Simulation summary

Formula & Space group & Functional & Result \\
\hline
Ag$_{2}$SiS$_{3}$ & Cc, no. 9 & r2SCAN shifted to the HSE06 gap & index of refraction at 589 nm along a principal axis tilted 14° from a 2.56; refractive index (589 nm, 28° from c) 2.60; refractive index at 589 nm for light polarized along b 2.63 \\
YCo$_{2}$GeSi & I4mm, no. 107 & r2SCAN & mean Y Bader volume 14.4 Å^3; mean Co Bader volume 13.7 Å^3; mean Ge Bader volume 17.9 Å^3; mean Si Bader volume 15.0 Å^3 \\
Ca$_{3}$Ag$_{5}$ & P$\bar{6}$2m, no. 189 & r2SCAN & CIELAB lightness L* 87; colour parameter a* 4; b* value 3; CIE 1976 a,b chroma 5 \\
Zn$_{2}$(SO$_{3}$)(SO$_{4}$) & P$\bar{1}$, no. 2 & r2SCAN & K$_{0}$ 68 GPa \\
HfFe$_{6}$Ga$_{6}$ & Immm, no. 71 & r2SCAN & ⟨q$_{Bader}$⟩(Hf) 1.56 e; ⟨q$_{Bader}$⟩(Fe) -0.07 e; ⟨q$_{Bader}$⟩(Ga) -0.20 e \\
BaCuO$_{2}$ (barium cuprate) & P3$_{1}$21, no. 152 & r2SCAN+U & per-atom electron population of the occupied Ba(5p) states 5.9; occupied Ba 5p band center relative to the valence band maximum -11.41 eV; per-atom electron population of the occupied Cu(3d) states 9.2; occupied Cu 3d band center relative to the valence band maximum -3.68 eV; per-atom electron population of the occupied O(2p) states 5.3; occupied O 2p band center relative to the valence band maximum -2.37 eV \\
Sr$_{3}$InAlSi$_{2}$ & Imm2, no. 44 & r2SCAN & worst-axis ρ$_{0λ}$ 384 ×10⁻¹⁶ Ω m² \\
LaAgAl2 & R-3m & r2SCAN & R(450 nm) 60 %; R(550 nm) 60 %; R(633 nm) 61 %; R(650 nm) 61 % \\